Calculated properties

## W at the Σ3 (112)[1-10] symmetric tilt grain boundary in fcc Ir, substituting for Ir, 2.76 solute atoms per nm²
LAK + Landauer transport results
remark: the same calculation in r2SCAN missed its lab check on pure metals' clean boundaries; the solute hardly binds there; the solute's site lies off the boundary plane; may not be converged
specific resistance added to the clean boundary's: 0.079 fΩ m²
specific resistance: 0.682 fΩ m²
mean electron reflection probability: 57.3 %
Landauer conductance per area: 0.8411 ×10¹⁵ S/m²

## Al at the Σ9 (114)[1-10] symmetric tilt boundary in body-centred cubic W, substitutional solute on the W site, 2.35 atoms nm⁻²
PBEsol + SOC + Landauer transport results
remark: the same calculation in r2SCAN missed its lab check on pure metals' clean boundaries; the functionals differ widely on the added resistance; may not be converged
specific resistance added to the clean boundary's: 0.040 fΩ m²
specific resistance: 1.63 fΩ m²
mean electron reflection probability: 56.9 %
Landauer conductance per area: 0.3481 ×10¹⁵ S/m²

## Zn in the Σ = 5 (310) symmetric tilt boundary of fcc Al, tilt axis [001], substitutional solute on the Al site, 3.96 atoms nm⁻²
PBEsol + Landauer transport results
remark: the same calculation in r2SCAN missed its lab check on pure metals' clean boundaries; may not be converged
specific resistance added to the clean boundary's: 0.028 fΩ m²
specific resistance: 0.346 fΩ m²
mean electron reflection probability: 34.4 %
Landauer conductance per area: 0.9953 ×10¹⁵ S/m²

## N-containing symmetric tilt CSL boundary Σ13 (510)[001] in fcc-Cu, interstitial solute, 3.07×10¹⁴ atoms/cm²
PBEsol + Landauer transport results
remark: the same calculation in r2SCAN missed its lab check on pure metals' clean boundaries; may not be converged
specific resistance added to the clean boundary's: 0.399 fΩ m²
specific resistance: 0.510 fΩ m²
mean electron reflection probability: 36.7 %
Landauer conductance per area: 0.7179 ×10¹⁵ S/m²

## Ru-substituted Σ5 (210)[001] STGB (Al site) of CsCl-type NiAl, areal solute density 1.36 atoms/nm²
LAK + Landauer transport results
remark: the same calculation in r2SCAN missed its lab check on pure metals' clean boundaries; may not be converged
specific resistance added to the clean boundary's: 0.16 fΩ m²
specific resistance: 1.01 fΩ m²
mean electron reflection probability: 50.6 %
Landauer conductance per area: 0.5006 ×10¹⁵ S/m²